DFT-r2SCAN predicts that a neutral silicon monovacancy (next to 1 C) in Si3CGe2 (C2221) (24-atom cell) (remark: doubtful: the result may have an error that comes from the set-up or the analysis) has a mean outward relaxation of the nearest neighbours around the defect of 0.350 Å.
DFT-PBEsol predicts that a neutral rhodium monovacancy (site 2 of 2) in intermetallic FeRh2Co (I-4m2) (32-atom cell) has a mean outward relaxation of the nearest neighbours around the defect of -0.056 Å and a max. displacement of host atoms of 0.096 Å.
DFT-r2SCAN predicts that a neutral In-on-Au antisite (next to 4 Ag and 4 In) in Au3Ag2In4 (P3m1) (36-atom cell) has a mean outward relaxation of the nearest neighbours around the defect of 0.096 Å and a max. displacement of host atoms of 0.190 Å.
DFT-PBEsol gives a neutral erbium monovacancy in ErIr2Si2 (erbium iridium silicide) (I4/mmm) (25-atom cell) a mean outward relaxation of the nearest neighbours around the defect of -0.002 Å and a max. displacement of host atoms of 0.037 Å.
DFT-r2SCAN predicts that a neutral Al vacancy (site 2 of 2) in Hf4Ti2Al3C3 (C2/c) (24-atom cell) has a mean outward relaxation of the nearest neighbours around the defect of 0.004 Å and a max. displacement of host atoms of 0.219 Å.
DFT-r2SCAN predicts that neutral germanium on the silicon site (next to 2 C) in Si4C3Ge (Pmc21) (32-atom cell) has a mean outward relaxation of the nearest neighbours around the defect of 0.066 Å and a max. displacement of host atoms of 0.068 Å.
DFT-r2SCAN gives neutral iridium on the iron site (site 2 of 3) in intermetallic VFe6Ir (P4/mmm) (32-atom cell) (remark: doubtful) a mean outward relaxation of the nearest neighbours around the defect of 0.044 Å and a max. displacement of host atoms of 0.044 Å.
DFT-r2SCAN predicts that a neutral indium monovacancy (site 7 of 8) in In8P3AsSb4 (Pm) (32-atom cell) has a mean outward relaxation of the nearest neighbours around the defect of -0.130 Å and a max. displacement of host atoms of 0.463 Å.
DFT-r2SCAN predicts that a neutral oxygen monovacancy in HgMnO3 (mercury manganese oxide) (R-3) (40-atom cell) has a mean outward relaxation of the nearest neighbours around the defect of 0.082 Å and a max. displacement of host atoms of 0.916 Å.
DFT-PBEsol gives neutral antimony on the gallium site (site 2 of 4) in In2Ga4PSb5 (P3m1) (48-atom cell) a mean outward relaxation of the nearest neighbours around the defect of 0.298 Å and a max. displacement of host atoms of 1.453 Å.
DFT-r2SCAN predicts that a neutral As-on-In antisite (next to 2 As and 2 P) in In2Ga4P3As3 (P1) (24-atom cell) has a mean outward relaxation of the nearest neighbours around the defect of -0.012 Å and a max. displacement of host atoms of 0.231 Å.
DFT-r2SCAN gives a neutral sulfur monovacancy (site 1 of 2) in ordered CdS0.5Se0.5 (P-1) (36-atom cell) a mean outward relaxation of the nearest neighbours around the defect of 0.157 Å and a max. displacement of host atoms of 0.200 Å.
DFT-r2SCAN predicts that a neutral phosphorus monovacancy in Cs2Al2P2O9 (P-1) (45-atom cell) has a mean outward relaxation of the nearest neighbours around the defect of -0.342 Å and a max. displacement of host atoms of 1.576 Å.
DFT-PBEsol gives a neutral Cr vacancy in NbWCrN3 (Cm) (24-atom cell) a mean outward relaxation of the nearest neighbours around the defect of 0.067 Å and a max. displacement of host atoms of 0.141 Å.
DFT-r2SCAN predicts that neutral copper on the lanthanum site in La2PdCu3Ge4 (lanthanum palladium copper germanide) (P-4m2) (30-atom cell) has a mean outward relaxation of the nearest neighbours around the defect of -0.017 Å and a max. displacement of host atoms of 0.073 Å.
DFT-r2SCAN gives a neutral tellurium monovacancy (site 1 of 3) in ordered PbSe0.25Te0.75 (C2/m) (48-atom cell) a mean outward relaxation of the nearest neighbours around the defect of -0.147 Å and a max. displacement of host atoms of 0.415 Å.